Calculated properties

crystal, system, functional, remark, reaction threshold energy from thermochemistry at 0 K [eV]
electron-induced dipolar dissociation of gaseous GeF2 into F⁻ and GeF⁺, -, CCSD(T)//ωB97X-D3(BJ), not checked against measurements, 9.82
the gas-phase dissociative electron attachment e⁻ + CuCp(SMe2) → CuCp⁻ + Me2S, -, PBE0-D3(BJ)//ωB97X-D3(BJ), not checked against measurements; a structure keeps a stray imaginary mode, 0.81
gas-phase dissociative electron attachment e⁻ + SiMe2(OtBu) → SiMe(OtBu)⁻ + CH3, -, r2SCAN-D4//ωB97X-D3(BJ), not checked against measurements, 2.04
gas-phase dissociative electron attachment e⁻ + InMeCl → InMe⁻ + Cl, -, ωB97M-V//ωB97X-D3(BJ), not checked against measurements, 2.67
the gas-phase dissociative ionization e⁻ + B(CH2SiMe3)Cl2 → B(CH2SiMe3)Cl⁺ + Cl + 2 e⁻, -, ωB97M-V//ωB97X-D3(BJ), not checked against measurements, 11.23
gas-phase EI fragmentation OsH2 + e⁻ → [OsH]⁺ + H + 2e⁻, -, ωB97M-V//ωB97X-D3(BJ), not checked against measurements, 11.06
gas-phase dissociative ionization e⁻ + SnMe3(NHtBu) → SnMe3⁺ + NHtBu + 2 e⁻, -, B2GP-PLYP-D3(BJ)//ωB97X-D3(BJ), not checked against measurements, 9.38
dissociative electron capture by gaseous NH2I to form atomic hydrogen and NHI⁻ (a loose cluster of fragments), -, ωB97M-V//ωB97X-D3(BJ), not checked against measurements; a ground state's spin is unsure, 2.41
gas-phase dissociative ionization e⁻ + MgMe(NH2) → MgMe + NH2⁺ + 2 e⁻, -, PBE0-D3(BJ)//ωB97X-D3(BJ), not checked against measurements, 14.48
gas-phase dissociative ionization e⁻ + Nb(NEt2)2 → Nb(NEt2)⁺ (rearranged) + NEt2 + 2 e⁻, -, ωB97M-V//ωB97X-D3(BJ), not checked against measurements, 9.22
gas-phase dissociative electron attachment e⁻ + Ru(CO)3(py) → Ru(CO)2(py)⁻ + CO, py: pyridine, B2GP-PLYP-D3(BJ)//ωB97X-D3(BJ), not checked against measurements, 0.65
gas-phase EI fragmentation HSO2 + e⁻ → [SO2]⁺ + H + 2e⁻, -, B2GP-PLYP-D3(BJ)//ωB97X-D3(BJ), not checked against measurements, 12.94
gas-phase EI fragmentation CH3CHFCH3 + e⁻ → [CH3CFCH3]⁺ + H + 2e⁻, parent molecule: 2-fluoropropane, B2GP-PLYP-D3(BJ)//ωB97X-D3(BJ), this method's mean absolute error is over its lab check's limit, 11.13
gas-phase DEA reaction O2CH + e⁻ → CO2 + H⁻, parent molecule: the neutral radical of the formato ligand, r2SCAN-D4//ωB97X-D3(BJ), not checked against measurements, -1.00
"dissociative attachment of a free electron to NbOCl3 (gas phase, products NbOCl2⁻ and Cl)", -, B2GP-PLYP-D3(BJ)//ωB97X-D3(BJ), not checked against measurements; a ground state's spin is unsure, 2.55
gas-phase dissociative ionization e⁻ + SiH2(SMe) → SiH(SMe)⁺ + H + 2 e⁻, -, CCSD(T)//ωB97X-D3(BJ), not checked against measurements, 10.74
"dissociative attachment of a free electron to NiOBr (gas phase, products NiBr⁻ and O)", -, PBE0-D3(BJ)//ωB97X-D3(BJ), not checked against measurements; a ground state's spin is unsure, 1.95
gas-phase electron-impact dissociative ionization AsOI + e⁻ → I⁺ + AsO + 2e⁻, -, B2GP-PLYP-D3(BJ)//ωB97X-D3(BJ), not checked against measurements, 12.43
the gas-phase dissociative electron attachment e⁻ + InMeI2 → InI2⁻ + CH3, -, r2SCAN-D4//ωB97X-D3(BJ), not checked against measurements, -0.93
EI fragmentation ReO(OH) + e⁻ → [OH]⁺ + ReO + 2e⁻ (gas phase), -, r2SCAN-D4//ωB97X-D3(BJ), not checked against measurements; a ground state's spin is unsure; lacks the spin-orbit correction, 18.17
gas-phase dissociative electron attachment e⁻ + SiBr(OMe)3 → Si(OMe)3⁻ + Br, -, PBE0-D3(BJ)//ωB97X-D3(BJ), not checked against measurements, 3.04
gas-phase ion-pair formation e⁻ + RuMe → Ru⁺ + CH3⁻ + e⁻, -, PBE0-D3(BJ)//ωB97X-D3(BJ), not checked against measurements; an atom's spin-orbit lowering may be too small, 9.61
gas-phase ion-pair formation e⁻ + GaCl2(OPh) → GaCl(OPh)⁺ (rearranged) + Cl⁻ + e⁻, -, B2GP-PLYP-D3(BJ)//ωB97X-D3(BJ), not checked against measurements, 8.06
the gas-phase dissociative ionization e⁻ + RuCl2(OH) → RuCl(OH) + Cl⁺ + 2 e⁻, -, B2GP-PLYP-D3(BJ)//ωB97X-D3(BJ), not checked against measurements; a ground state's spin is unsure, 15.49
gas-phase EI fragmentation CrOBr + e⁻ → [CrO]⁺ + Br + 2e⁻, -, CCSD(T)//ωB97X-D3(BJ), not checked against measurements; some of this molecule's thresholds have a large triples correction; spin-contaminated, 11.98
gas-phase ion-pair formation e⁻ + Mg(NH2)(OtBu) → Mg(OtBu)⁺ (rearranged) + NH2⁻ + e⁻, -, ωB97M-V//ωB97X-D3(BJ), not checked against measurements, 9.94
the gas-phase dissociative ionization e⁻ + SiH2(OMe) → SiH(OMe) + H⁺ + 2 e⁻, -, B2GP-PLYP-D3(BJ)//ωB97X-D3(BJ), not checked against measurements, 15.89
gas-phase dissociative ionization e⁻ + GeCp2 → GeCp⁺ + Cp + 2 e⁻, -, ωB97M-V//ωB97X-D3(BJ), not checked against measurements, 7.72
gas-phase EI fragmentation pathway CF3CHFCHF2 + e⁻ → [CF3CHF]⁺ + CHF2 + 2e⁻, "parent molecule: 1,1,1,2,3,3-hexafluoropropane", B2GP-PLYP-D3(BJ)//ωB97X-D3(BJ), this method's mean absolute error is over its lab check's limit, 13.43
gas-phase EI fragmentation NbOBr2 + e⁻ → [NbBr2]⁺ + O + 2e⁻, -, B2GP-PLYP-D3(BJ)//ωB97X-D3(BJ), not checked against measurements, 15.37
gas-phase EI fragmentation HOCl + e⁻ → [OH]⁺ + Cl + 2e⁻, -, B2GP-PLYP-D3(BJ)//ωB97X-D3(BJ), not checked against measurements, 15.13
gas-phase electron-impact dissociative ionization PO2F + e⁻ → O⁺ + POF + 2e⁻, -, B2GP-PLYP-D3(BJ)//ωB97X-D3(BJ), not checked against measurements, 18.28